Computed values

* InAuPdSn (F-43m): r²SCAN+rVV10 DOS within ~0.2 eV of EF 0.508 states/eV per atom, mean Fermi velocity ⟨vF⟩ 7.624 10⁵ m/s
* GaAlAsSb (#156), +0.5% uniaxial strain along [1-100]: GGA-PBE computed energy gap 0.00 eV
* Ba2SnNbO6 (#123): GGA-PBE cell volume per atom 15.5 Å³/atom
* ScInS3, isolated sheet, on the lattice of ScInSe3: GGA-PBE lowest optical-branch frequency at the BZ center (negative for an imaginary mode) 31.02 cm^-1
* CuAu-ordered InGaSb2, -1% uniaxial strain along [110]: PET-OMat-S (machine-learned potential) E(ε) − E(0) 0.357 meV atom⁻¹, uniaxial stress (tension positive) -0.358 GPa
* germanium: GGA-PBE estimated Vickers hardness (empirical correlation) 6.764 GPa, polycrystalline longitudinal sound velocity 4.859 km/s, transverse acoustic velocity vT in polycrystalline form 2.979 km/s, Debye temperature ΘD from the average sound velocity 339.9 K; vs experimental value: microindentation hardness 7.644 GPa, longitudinal speed of sound 5.41 km/s, transverse speed of sound 3.1 km/s (293 K), Debye temperature 362 K (below 4 K)
* HfSiC2 (#156), -1.5% biaxial strain in the (11-20) plane, other dimensions held: optB88-vdW (remark: doubtful) directionally averaged hole effective mass (harmonic mean) 0.802 mₑ
* Mg2GaAl3O8 (#12): GGA-PBE a-axis lattice constant 10.00 angstrom, cell length b 5.757 angstrom, lattice constant c 5.842 angstrom, density 3.958 g/cc, mean nearest-neighbour distance 1.867 angstrom, lattice angle β of the conventional cell 125.3 degrees